DFT results

harmonic transition-state theory on optB88-vdW//rev-vdW-DF2 predicts that the reaction C2H5* → CH3CH* + H* on Ir(111) (remark: the same calculation in rev-vdW-DF2 missed its lab check on barriers) has a log10 of the forward rate constant in s⁻¹ (200 °C) of 9.0, a log10 of the forward rate constant in s⁻¹ (300 °C) of 9.6, a log10 of the forward rate constant in s⁻¹ (400 °C) of 10.1 and a log10 of the backward rate constant in s⁻¹ (300 °C, per site at unit coverages) of 8.2.
harmonic transition-state theory on r2SCAN+rVV10//rev-vdW-DF2 predicts that the reaction CH3C(CH2)C(CH3)CH3* → dmbd* + H* on Ru(10-15) (dmbd: 2,3-dimethylbutadiene) (remark: the same calculation in rev-vdW-DF2 missed its lab check on barriers) has a log10 of the forward rate constant in s⁻¹ (200 °C) of 12.8, a log10 of the forward rate constant in s⁻¹ (300 °C) of 12.9, a log10 of the forward rate constant in s⁻¹ (400 °C) of 12.9 and a log10 of the backward rate constant in s⁻¹ (300 °C, per site at unit coverages) of 6.4.
harmonic transition-state theory on RPBE//rev-vdW-DF2 gives Cl atom transfer from adsorbed CH$_3$Cl to the Si-terminated Mo$_3$Si(110) surface, leaving CH$_3$* a log10 of the forward rate constant in s⁻¹ (200 °C) of 1.6, a log10 of the forward rate constant in s⁻¹ (300 °C) of 3.5, a log10 of the forward rate constant in s⁻¹ (400 °C) of 4.8, a log10 of the backward rate constant in s⁻¹ (300 °C, per site at unit coverages) of -7.8 and a log10 of the reaction probability per collision from the gas (300 °C) of -12.9.
harmonic transition-state theory on RPBE//rev-vdW-DF2 predicts that the reaction Mo(N(CH3)2)(NH2)* + H* → Mo(NH2)* + HN(CH3)2* on Mo/N-terminated β-Mo2N(001) (remark: the saddle is only one stage's, and another may be higher; DFT didn't follow the whole path) has a log10 of the forward rate constant in s⁻¹ (200 °C, per site at unit coverages) of -4.6, a log10 of the forward rate constant in s⁻¹ (300 °C, per site at unit coverages) of -1.4, a log10 of the forward rate constant in s⁻¹ (400 °C, per site at unit coverages) of 0.9 and a log10 of the backward rate constant in s⁻¹ (300 °C, per site at unit coverages) of 8.2.